When As2S3Sb4Se6 (P-1) is calculated with rev-vdW-DF2, the excess enthalpy over a mechanical mixture of R-3m Sb2SSe2 and R-3m As2SSe2 is 4.812 meV per atom.